DFT results

At the r2SCAN meta-GGA level, perovskite calcium hafnate shows a root mean square displacement (RMSD) of O along the crystallographic a axis at 298 K of 0.081 Å, a u_rms(O) along b at 298 K of 0.085 Å and a u_rms of O along c at 298 K of 0.080 Å.
According to r2SCAN meta-GGA, SrNaP3O9 in P-1 has a root mean square displacement (RMSD) of P along the crystallographic a axis at 298 K of 0.075 Å, a u_rms(P) along b at 298 K of 0.088 Å, a u_rms of P along c at 298 K of 0.083 Å, a root mean square displacement (RMSD) of O along the crystallographic a axis at 298 K of 0.104 Å, a u_rms(O) along b at 298 K of 0.116 Å and a u_rms of O along c at 298 K of 0.108 Å.
According to r²SCAN+U, FeZnP2O7 in P-1 (at 600 K) has a third- to second-order force ratio F_3/F_2 in percent at classical thermal displacements of 19, a four-phonon percentage of the total scattering rate of heat-carrying phonons of 24 and a percent of lattice heat conduction due to interband phonon tunneling of 45.
According to r2SCAN meta-GGA, Cu2SiSe2S in Cmc21 has an averaged Cu self-IFC of 67 N/m, an averaged Si self-IFC of 222 N/m, an averaged Se self-IFC of 159 N/m and an averaged S self-IFC of 155 N/m.